Calculated properties

[r2SCAN, harmonic] Zn₂Pt₂SnO₈ in Pnnm: min. optical phonon freq. at Γ (DFT-r2SCAN, neg. if imag.) = 21 cm^-1, r2SCAN wavenumber of the highest optical mode at Γ excluding the non-analytical term = 742 cm^-1, minimum r2SCAN phonon frequency at cell-doubling zone-boundary points (negative if imaginary) = 14 cm^-1, phonon ω_min (r2SCAN, negative if imaginary, else 0) = 0 cm^-1, maximum phonon frequency (r2SCAN) = 744 cm^-1, r²SCAN mean phonon frequency = 378 cm^-1
[r2SCAN, harmonic] tantalum borate (TaBO₄) in I4₁/amd: min. optical phonon freq. at Γ (DFT-r2SCAN, neg. if imag.) = 162 cm^-1, r2SCAN wavenumber of the highest optical mode at Γ excluding the non-analytical term = 1004 cm^-1, minimum r2SCAN phonon frequency at cell-doubling zone-boundary points (negative if imaginary) = 100 cm^-1, phonon ω_min (r2SCAN, negative if imaginary, else 0) = 0 cm^-1, maximum phonon frequency (r2SCAN) = 1165 cm^-1, r²SCAN mean phonon frequency = 545 cm^-1
[r2SCAN, harmonic] Li₂TaNbO₄ in P-6m2: min. optical phonon freq. at Γ (DFT-r2SCAN, neg. if imag.) = 63 cm^-1, r2SCAN wavenumber of the highest optical mode at Γ excluding the non-analytical term = 707 cm^-1, minimum r2SCAN phonon frequency at cell-doubling zone-boundary points (negative if imaginary) = 38 cm^-1, phonon ω_min (r2SCAN, negative if imaginary, else 0) = 0 cm^-1, maximum phonon frequency (r2SCAN) = 731 cm^-1, r²SCAN mean phonon frequency = 384 cm^-1
[r2SCAN, harmonic] NaBaMgGaSe₄ in I-4: min. optical phonon freq. at Γ (DFT-r2SCAN, neg. if imag.) = 72 cm^-1, r2SCAN wavenumber of the highest optical mode at Γ excluding the non-analytical term = 297 cm^-1, minimum r2SCAN phonon frequency at cell-doubling zone-boundary points (negative if imaginary) = 37 cm^-1, phonon ω_min (r2SCAN, negative if imaginary, else 0) = 0 cm^-1, maximum phonon frequency (r2SCAN) = 326 cm^-1, r²SCAN mean phonon frequency = 146 cm^-1
[r2SCAN, harmonic] Ga₃Al₅O₁₂ in Cm: min. optical phonon freq. at Γ (DFT-r2SCAN, neg. if imag.) = 87 cm^-1, r2SCAN wavenumber of the highest optical mode at Γ excluding the non-analytical term = 863 cm^-1, minimum r2SCAN phonon frequency at cell-doubling zone-boundary points (negative if imaginary) = 62 cm^-1, phonon ω_min (r2SCAN, negative if imaginary, else 0) = 0 cm^-1, maximum phonon frequency (r2SCAN) = 890 cm^-1, r²SCAN mean phonon frequency = 459 cm^-1
[r2SCAN, harmonic] beryllium silicate (Be₂SiO₄) in I-42d: min. optical phonon freq. at Γ (DFT-r2SCAN, neg. if imag.) = 304 cm^-1, r2SCAN wavenumber of the highest optical mode at Γ excluding the non-analytical term = 951 cm^-1, minimum r2SCAN phonon frequency at cell-doubling zone-boundary points (negative if imaginary) = 175 cm^-1, phonon ω_min (r2SCAN, negative if imaginary, else 0) = 0 cm^-1, maximum phonon frequency (r2SCAN) = 1102 cm^-1, r²SCAN mean phonon frequency = 593 cm^-1
[r2SCAN, harmonic] gold (Au) in I-43d: min. optical phonon freq. at Γ (DFT-r2SCAN, neg. if imag.) = 31 cm^-1, r2SCAN wavenumber of the highest optical mode at Γ excluding the non-analytical term = 141 cm^-1, minimum r2SCAN phonon frequency at cell-doubling zone-boundary points (negative if imaginary) = 32 cm^-1, phonon ω_min (r2SCAN, negative if imaginary, else 0) = 0 cm^-1, maximum phonon frequency (r2SCAN) = 141 cm^-1, r²SCAN mean phonon frequency = 82 cm^-1
[r2SCAN+rVV10, harmonic] KWO₃ in Pm-3m: min. optical phonon freq. at Γ (DFT-r2SCAN, neg. if imag.) = 198 cm^-1, r2SCAN wavenumber of the highest optical mode at Γ excluding the non-analytical term = 618 cm^-1, minimum r2SCAN phonon frequency at cell-doubling zone-boundary points (negative if imaginary) = 102 cm^-1, phonon ω_min (r2SCAN, negative if imaginary, else 0) = 0 cm^-1, maximum phonon frequency (r2SCAN) = 840 cm^-1, r²SCAN mean phonon frequency = 357 cm^-1
[r2SCAN+rVV10, harmonic] AgRhS2 in R3m, element: Ag: min. optical phonon freq. at Γ (DFT-r2SCAN, neg. if imag.) = 22 cm^-1, r2SCAN wavenumber of the highest optical mode at Γ excluding the non-analytical term = 391 cm^-1, minimum r2SCAN phonon frequency at cell-doubling zone-boundary points (negative if imaginary) = -14 cm^-1, phonon ω_min (r2SCAN, negative if imaginary, else 0) = -25 cm^-1, maximum phonon frequency (r2SCAN) = 391 cm^-1
[r2SCAN+rVV10, harmonic] GePH in R3m (remark: relaxed again to a c axis 7% longer than its try's): min. optical phonon freq. at Γ (DFT-r2SCAN, neg. if imag.) = 369 cm^-1, r2SCAN wavenumber of the highest optical mode at Γ excluding the non-analytical term = 2070 cm^-1, minimum r2SCAN phonon frequency at cell-doubling zone-boundary points (negative if imaginary) = 27 cm^-1, phonon ω_min (r2SCAN, negative if imaginary, else 0) = 0 cm^-1, maximum phonon frequency (r2SCAN) = 2084 cm^-1, r²SCAN mean phonon frequency = 514 cm^-1
[harmonic phonons (r2SCAN, with PBEsol+U's Born charges)] LiTl₂CrF₆ in Fm-3m, element: Li: min. optical phonon freq. at Γ (DFT-r2SCAN, neg. if imag.) = 62 cm^-1, r2SCAN wavenumber of the highest optical mode at Γ excluding the non-analytical term = 500 cm^-1, minimum r2SCAN phonon frequency at cell-doubling zone-boundary points (negative if imaginary) = 24 cm^-1, phonon ω_min (r2SCAN, negative if imaginary, else 0) = 0 cm^-1, maximum phonon frequency (r2SCAN) = 531 cm^-1, r²SCAN mean phonon frequency = 219 cm^-1
[harmonic phonons (r2SCAN, with PBEsol+U's Born charges)] ZnTcO₃ in Pca2₁: min. optical phonon freq. at Γ (DFT-r2SCAN, neg. if imag.) = 56 cm^-1, r2SCAN wavenumber of the highest optical mode at Γ excluding the non-analytical term = 725 cm^-1, minimum r2SCAN phonon frequency at cell-doubling zone-boundary points (negative if imaginary) = 31 cm^-1, phonon ω_min (r2SCAN, negative if imaginary, else 0) = 0 cm^-1, maximum phonon frequency (r2SCAN) = 725 cm^-1, r²SCAN mean phonon frequency = 349 cm^-1